First-principles data

compound & case & functional & remark & energy of the heaped or upright form less the flat-lying form [eV] \\
\hline
a 4-atom Ni cluster on α-cristobalite SiO2(101) with 2.4 OSiMe3 and 2.4 OH per nm² & unreacted with the surface & r2SCAN+rVV10 & this method missed its lab check; may include a change of the surface itself; an atom lies within the surface; rests on an intact structure that is metastable against reacting with the surface; the flat form isn't level & -0.48 \\